DFT results

r2SCAN gives BaAu2P4 (space group Fddd) a barium 5p occupation number per atom of 6.0, an occupied Ba 5p band centre relative to the VBM of -14.11 eV, a gold 5d occupation number per atom of 9.6, an occupied Au 5d band centre relative to the VBM of -4.83 eV, a phosphorus 3p occupation number per atom of 3.7 and an occupied P 3p band centre relative to the VBM of -3.96 eV. r2SCAN predicts that Y2Ni2In (space group Cmmm) has an In-site Vzz of -12.1 ×10²¹ V/m², a η of the EFG at In of 0.18, a magnitude of the In quadrupole coupling constant of 227 MHz and a highest zero-field quadrupole resonance frequency of the In nuclei of 37.7 MHz.